| compound | case | method | result |
|---|---|---|---|
| second transition state in the aqueous cleavage of the Si-N bond of Si(NH2)F2-N(SiH3)2 (a cluster model of silicon nitride) by F⁻ | 3 further explicit waters, etchant at 1 mol/L, associative path; at this point: Si-O forms and 2 H transfers | B3LYP-D4/C-PCM | d(Si–N) for the bond to the leaving group 1.818 Å; imaginary frequency (absolute value) 769 cm⁻¹; bond-forming Si–O distance 2.048 Å; entering group–reaction centre–leaving group angle 86 degrees |
| third transition state of NH₂O⁻ attack on the silicon nitride model cluster Si(NH₂)₂(OH)-NHSiH₃ in aqueous solution (Si–N cleavage pathway) | 3 further explicit waters, etchant at 1 mol/L, associative path; at this point: Si-N breaks | B3LYP-D4/C-PCM | d(Si–N) for the bond to the leaving group 2.434 Å; imaginary frequency (absolute value) 132 cm⁻¹ |
| the intermediate in the aqueous cleavage of the Si-N bond of Si(NHSiH3)2(OH)-NHSiH3 (a cluster model of silicon nitride) by NH3 | 3 further explicit waters, etchant at 1 mol/L, associative path; at this point: adduct | B3LYP-D4/C-PCM | d(Si–N) for the bond to the leaving group 2.080 Å |
| first TS of the aqueous Si(NH₂)₃-N(CH₃)SiH₃ + HF reaction (Si-N bond breaking, cluster model of SiCN) | 3 further explicit waters, etchant at 1 mol/L, associative path; at this point: Si-F forms | B3LYP-D4/C-PCM | d(Si–N) for the bond to the leaving group 1.744 Å; imaginary frequency (absolute value) 128 cm⁻¹; bond-forming Si–F distance 2.338 Å; entering group–reaction centre–leaving group angle 173 degrees |
| second intermediate in the aqueous cleavage of the Si-N bond of Si(NH2)2F-N(SiH3)2 (a cluster model of silicon nitride) by water | 3 further explicit waters, in pure water, associative path; at this point: adduct | B3LYP-D4/C-PCM | d(Si–N) for the bond to the leaving group 1.756 Å; length of the new Si-O bond 1.680 Å; ∠(new bond, bond to LG) 114 degrees |
| the second transition state in the aqueous cleavage of the Si-N bond of Si(NHSiH3)(NH2)2-NH2 (a cluster model of silicon nitride) by HF | 3 further explicit waters, etchant at 1 mol/L, associative path; at this point: Si-N breaks | B3LYP-D4/C-PCM | d(Si–N) for the bond to the leaving group 2.913 Å; imaginary frequency (absolute value) 63 cm⁻¹ |
| first TS along the Si-N cleavage path for attack of HF on the silicon nitride model cluster Si(NHSiH₃)F₂-NHSiH₃ (solvent: water) | 3 further explicit waters, etchant at 1 mol/L, associative path; at this point: Si-F forms and 2 H transfers | B3LYP-D4/C-PCM | d(Si–N) for the bond to the leaving group 1.694 Å; imaginary frequency (absolute value) 149 cm⁻¹; bond-forming Si–F distance 2.414 Å; entering group–reaction centre–leaving group angle 81 degrees |
| second transition state in the aqueous cleavage of the Si-N bond of Si(NHSiH3)(OSiH3)(OH)-NHSiH3 (a cluster model of silicon oxynitride) by water (helped by H3PO4) | 3 further explicit waters, etchant at 1 mol/L, associative path; at this point: H transfer | B3LYP-D4/C-PCM | d(Si–N) for the bond to the leaving group 2.068 Å; imaginary frequency (absolute value) 424 cm⁻¹ |
| TS2 for Si–N bond cleavage in Si(NH₂)₃–NH₂ (silicon nitride cluster model) by H₂F₃⁻ in water | 3 further explicit waters, etchant at 1 mol/L, associative path; at this point: Si-N breaks and H transfer | B3LYP-D4/C-PCM | d(Si–N) for the bond to the leaving group 2.981 Å; imaginary frequency (absolute value) 94 cm⁻¹ |
| fifth transition state in the aqueous cleavage of the Si-N bond of Si(NH2)(OH)2-NH2 (a cluster model of silicon nitride) by HF with H3O⁺ | 3 further explicit waters, etchant at 1 mol/L, its parts already together, associative path; at this point: Si-N breaks and H transfer | B3LYP-D4/C-PCM | d(Si–N) for the bond to the leaving group 2.934 Å; imaginary frequency (absolute value) 147 cm⁻¹ |
| the seventh transition state in the aqueous cleavage of the Si-N bond of Si(NH2)2(OH)-NHSiH3 (a cluster model of silicon nitride) by HF | 3 further explicit waters, etchant at 1 mol/L, associative path; at this point: Si-N breaks | B3LYP-D4/C-PCM | d(Si–N) for the bond to the leaving group 2.511 Å; imaginary frequency (absolute value) 103 cm⁻¹ |
| transition structure for the gas-phase conversion of C₆H₅NH₂ and Si(OCH₃)(OSiH₃)₃ into CH₃OH and Si(OSiH₃)₃(NHC₆H₅) | singlet path; second reactant: a molecular model of a methoxy group; surface modeled: silica | ωB97X-D3(BJ) | r(Si–N) for the bond being formed 1.90 Å; Mayer bond order between the bond-forming Si and N atoms 0.77 |
| the fourth intermediate in the aqueous cleavage of the Si-N bond of SiH2(NH2)-NHSiH3 (a cluster model of hydrogen-rich nitride or polysilazane) by water (helped by H3PO4) | 3 further explicit waters, etchant at 1 mol/L, associative path; at this point: adduct | B3LYP-D4/C-PCM | d(Si–N) for the bond to the leaving group 1.993 Å |
| TS2 for Si–N bond cleavage in Si(OH)₃–NHSiH₃ (silicon nitride cluster model) by NH₂O⁻ in water | 3 further explicit waters, etchant at 1 mol/L, associative path; at this point: H transfer | B3LYP-D4/C-PCM | d(Si–N) for the bond to the leaving group 1.933 Å; imaginary frequency (absolute value) 993 cm⁻¹ |
| the first transition state in the aqueous cleavage of the Si-N bond of Si(OSiH3)3-NHSiH3 (a cluster model of silicon oxynitride) by HF2⁻ | 3 further explicit waters, etchant at 1 mol/L, associative path; at this point: Si-F forms | B3LYP-D4/C-PCM | d(Si–N) for the bond to the leaving group 1.723 Å; imaginary frequency (absolute value) 116 cm⁻¹; bond-forming Si–F distance 2.258 Å; entering group–reaction centre–leaving group angle 81 degrees |
| gaseous Si(NEtMe)(OMe)3⁺ | doublet, cation of: (ethylmethylamino)trimethoxysilane | ωB97X-D3(BJ) | Si–N distance 1.833 Å; distance from the silicon centre to a ligand oxygen atom 1.601 Å; minimum bond angle θ(N–Si–O) 100 degrees; widest N–Si–O angle 106 degrees; smallest O–Si–O valence angle 112 degrees; largest O–Si–O bond angle 118 degrees |